We ran MS-B86bl on Hf2TiSe4Te2 (Cm) (remark: doubtful: it includes the strain energy of another functional's geometry) and found that its heat of formation is -1.1 eV/atom. When the (110) surface of Ca2MgAu (P4/mmm) (7.6 Å film) is calculated with r²SCAN (remark: doubtful), the N(E) within ~0.2 eV of EF is 0.820 states/eV per atom. We ran PET-OMAD-S (machine-learned potential) on CsK2InBr4 (I4/mmm) and found that its heat of formation is -1.5 eV/atom. When MgTaVO6 (Cm) is calculated with WC (remark: doubtful: it includes the strain energy of another functional's geometry), the ΔH_mix relative to MgV₂O₆ (C2/m) and MgTa₂O₆ (C2/m) is 14.42 meV per atom. We ran BEEF-vdW on a Ta substitutional on Hf (site 3 of 4) in Hf₄SSe₃Te₄ (Pm) (1 in 8) (remark: doubtful: it includes the strain energy of another functional's geometry) and found that its substitution energy is 2.0 eV. When Cd substituting for Cu in CaCuO2 (P4/mmm) (1 in 8) is calculated with HSE06, the substitution energy is 0.2 eV. When Sc substituting for Ti in TiCo2Pt (P42/mmc) (1 in 8) is calculated with v2-sregTM, the N(E) within ~0.4 eV of EF is 0.749 states/eV per atom, the near-EF spin polarization is -57.72 %, the total spin moment per cell is 14.85 μB and the maximum atom-resolved spin moment is 1.218 μB. When LaPdZn (P31m) is calculated with BEEF-vdW, the N(E) within ~0.4 eV of EF is 0.705 states/eV per atom. We ran r²SCAN on a Sn substitutional on Li in trigonal LiNbO₃ (1 in 8) and found that its substitution energy is 5.1 eV. We ran LDA on CuAuAg₇ (P312) and found that its N(E) within ~0.4 eV of EF is 0.258 states/eV per atom. We ran HSE06 on the ZnInF₆(112̄0) surface (R3̄) (10.5 Å film) and found that its work function Φ is 10.9 eV. We ran PBEsol on rock-salt MgSe (Fm-3m) and found that its average electronic part of the relative permittivity is 6.635, its mean long-wavelength refractive index is 2.576 and its ne − no is 0.000. As measured, it has an electronic permittivity of 5.9 (rock salt) and a refractive index of 2.44 (rock salt, at 589 nm). We ran MS-PBEl on a 2D form of InSbSTe₂ (Pm) (1 layer) (remark: doubtful) and found that its IP is 5.3 eV. We ran HSE06 on the (11-20) surface of CsY2TlSe4 (P-6m2) (8.3 Å film) and found that its theoretical band gap is 2.8 eV. When the LaNi₂SbN(100) surface (Cmcm) (5.6 Å film) is calculated with r²SCAN, the N(E) within ~0.2 eV of EF is 0.779 states/eV per atom. We ran HSE06 on a neutral In vacancy in Pd5In (R32) (24-atom cell) and found that its N(E) within ~0.4 eV of EF is 0.914 states/eV per atom.